r2SCAN run on In1 Nb6 Sn1 (No. 38) finished: states at the Fermi level per eV per atom of its element (Nb 4d) = 0.81, states at the Fermi level per eV per atom of its element (In 5s) = 0.018, states at the Fermi level per eV per atom of its element (In 5p) = 0.33, states at the Fermi level per eV per atom of its element (Sn 5s) = 0.016, states at the Fermi level per eV per atom of its element (Sn 5p) = 0.19
r2SCAN run on RuAg2Zn5 (I4/mmm) finished: states at the Fermi level per eV per atom of its element (Ru 4d) = 1.00, states at the Fermi level per eV per atom of its element (Ag 4d) = 0.042, states at the Fermi level per eV per atom of its element (Zn 3d) = 0.008